Simulation summary

Si–O bond cleavage in SiH(CH<sub>3</sub>)<sub>2</sub>-OSiH<sub>3</sub> (silylated oxide or low-k film cluster model) by HF<sub>2</sub>⁻ in aqueous solution, 3 further explicit waters, etchant at 1 mol/L, associative path; ωB97M-V/SMD//B3LYP-D4 (remark: this method missed its lab check); gas-phase electronic part of the Gibbs energy barrier at 25 °C -5.0 kJ/mol; continuum solvation part of the Gibbs energy barrier at 25 °C 34.3 kJ/mol; zero-point part of the Gibbs energy barrier at 25 °C 4.2 kJ/mol; thermal enthalpy part of the Gibbs energy barrier at 25 °C 5.2 kJ/mol; entropic (-TΔS) part of the Gibbs energy barrier at 25 °C 38.9 kJ/mol